| compound | space group | system | theory | q_Bader(Be) at the transition state [e] | m_Be at the TS [μ_B] | relaxation volume ΔV_rel at the transition state [Å^3] | d_min(Be-Ni) at the TS [Å] | d_min(Be-Si) at the TS [Å] |
|---|---|---|---|---|---|---|---|---|
| dinickel silicide (Ni2Si) | Pnma | Be(i) diffusion, lattice parameters b < a < c | r2SCAN | 1.52 | 0 | 13.0 | 1.91 | 2.09 |